Computed values

Hf2TiVO8 (space group Cm, monoclinic) / PBE / largest spin moment on one atom 1.047 μB
MnSe2O6 (space group P21/c), +3% uniaxial strain along [001], other dimensions held / WC / largest spin moment on one atom 2.623 μB
Hf3V2Ga6 (space group Pmmn) / PBE / largest spin moment on one atom 0.000 μB
Li2VO3 (space group Cc, monoclinic), alternating spin-up and spin-down (001) planes / PBE+U / largest spin moment on one atom 0.972 μB
Gd2Ir15Au2 (space group R-3m, rhombohedral) / PBE+U / largest spin moment on one atom 6.880 μB
K2Co2Ta4O13 (space group C2/m, monoclinic) / PBE+U / largest spin moment on one atom 2.730 μB
Cd3MnAs2I2 (space group P3m1, trigonal) / PBEsol / largest spin moment on one atom 4.204 μB
Ca3Mn2CrO8 (space group P2_1, monoclinic) / PBE+U / largest spin moment on one atom 3.880 μB
Gd3MnGaS7 (space group P6_3, hexagonal) / PBE+U / largest spin moment on one atom 6.870 μB
Mg2MnGaAl2 (space group C2/m, monoclinic) / PBE / largest spin moment on one atom 2.000 μB
KZnErH6 (space group P3m1) / PBEsol (remark: not the ground state) / largest spin moment on one atom 2.567 μB
CaVPbO5 (space group C2/m, monoclinic) / r²SCAN / largest spin moment on one atom 0.000 μB